Computed values

Q: What does rev-vdW-DF2 give for Al(CH3CH(CH2)CH3)2(iPr-amd) adsorbed on Al/Co-terminated CoAl(110) (iPr-amd: N,N'-diisopropylacetamidinate)?
A: The minimum bond length from adsorbed-species aluminum to surface cobalt is 2.45 Å, the shortest bond between an Al atom of the adsorbate and an Al atom of the surface is 2.75 Å, the minimum bond length from adsorbed-species carbon to surface cobalt is 2.12 Å, the minimum bond length from adsorbed-species hydrogen to surface cobalt is 1.72 Å, the minimum bond length from adsorbed-species nitrogen to surface aluminum is 2.02 Å and the minimum bond length from adsorbed-species nitrogen to surface cobalt is 2.20 Å.

Q: What does rev-vdW-DF2 give for AlCl on Co(0001)?
A: The minimum bond length from adsorbed-species aluminum to surface cobalt is 2.41 Å and the intra-adsorbate Al–Cl bond length is 2.10 Å.